Calculated properties

crystal	space group	theory	calculated direct gap E$_{g}$,dir [eV]
hexagonal RbCoO$_{2}$	P6$_{3}$/mmc, #194	DSH	5.491